First-principles data

When GaAl₂N₃ [Immm, #71] (under 4 GPa) is calculated with r2SCAN, the lowest zone-center optical phonon frequency (negative if imaginary) is 213.8 cm-1, the average κL at room temperature is 31.45 W/(m·K) and the average κL at room temperature (isotopically pure) is 31.73 W/(m·K). We ran LDA on MgSc₂Sn [P4/mmm, #123] and found that its V/N is 20.7 Å^3/atom. When ordered Ba₀.₂₅Ca₀.₇₅Te [Pm-3m, #221] is calculated with vdW-DF-cx, the formation enthalpy is -1.67 eV atom⁻¹. We ran PBEsol on Sc₃FeO [Pm-3m, #221] and found that its lowest zone-center optical phonon frequency (negative if imaginary) is 111.8 cm-1. When Rb₂Li₂SnO₄ [C2/m, #12] is calculated with PBEsol+D3(BJ), the V/N is 13.1 Å^3/atom. We ran HSE06 on Ag₃Mg₂BiO₆ [C2/m, #12] and found that its V/N is 13.6 Å^3/atom. We ran r2SCAN+rVV10 on KLiAl2Si2 [P4mm] and found that its DOS near EF (about ±0.2 eV) is 0.119 states/eV per atom. We ran PBEsol on ordered Mg₀.₇₅Cd₀.₂₅S₀.₂₅Se₀.₂₅Te₀.₅ [Cm, #8] (under 4 GPa) and found that its ε(0) is 8.0. When MgZr₂Rh [P4mm, #99] (under 6 GPa) is calculated with optB86b-vdW, the V/N is 18.4 Å^3/atom. When Ti₂SbS [R3m, #160] is calculated with BLYP (remark: doubtful: it includes the strain energy of another functional's geometry), the formation enthalpy is -0.76 eV atom⁻¹. We ran r2SCAN on AlAsO₄ [Cmcm, #63] and found that its formation enthalpy is -2.14 eV atom⁻¹. When AlAsO4 (P3121) is measured, the formation enthalpy is -1431.1 kJ/mol (298.15 K). We ran PET-OMAD-S (machine-learned potential) on VW₂CN₂ [Amm2, #38] and found that its formation enthalpy is -0.53 eV atom⁻¹. We ran rMS-RPBEl on K₂SbBr₅ [C2, #5] and found that its formation enthalpy is -1.21 eV atom⁻¹. When Ca₂ZrSnN₄ [P2/m, #10] (under 4 GPa) is calculated with MACE-MPA-0 (machine-learned potential), the lowest zone-center optical phonon frequency (negative if imaginary) is 102.7 cm-1. We ran PBEsol on Mg4OTe3 [R3m] and found that its effective mass of electrons is 0.19 m_e. When Mg3ZnO4 [Pm] is calculated with r2SCAN, the V/N is 11.8 Å^3/atom.